| formula | symmetry | system | method | remark | result |
|---|---|---|---|---|---|
| BN | F-43m | Mg on B's site next to a vacancy of B, charge -1, spin 1/2, about C1 symmetry, nucleus: B with 4 N at 1.51 to 1.58 Å, 1.51 Å from the atom with the most spin | hybrid DFT (HSE06) | the ground state is unsure | CQ(¹¹B) -0.49 MHz; asymmetry parameter η 0.49; net spin within the atom's Voronoi cell -0.007 electrons; site-projected net spin of s character (PAW sphere) -0.004 electrons; atomic p spin population ρp (PAW sphere) -0.012 electrons |
| 3C-SiC | F-43m | B on C's site next to B on Si's site, 3C polytype, charge -1, spin 1/2, about C3v symmetry, nucleus: B with 3 C at 1.70 Å, part of the defect, 2.06 Å from the atom with the most spin | r2SCAN on HSE06 geometries | - | CQ(¹¹B) 1.86 MHz; net spin within the atom's Voronoi cell 0.212 electrons |
| AlN | - | boron-boron pair (B_Al–B_Al), charge +1, spin 1/2, about C1 symmetry, nucleus: B with 3 N at 1.52 Å, part of the defect, 2.84 Å from the atom with the most spin | r2SCAN on HSE06 geometries | - | CQ(¹¹B) 3.72 MHz; net spin within the atom's Voronoi cell 0.002 electrons |